* Mn2NiAu (No. 123): vdW-DF2 calculated band gap 0.00 eV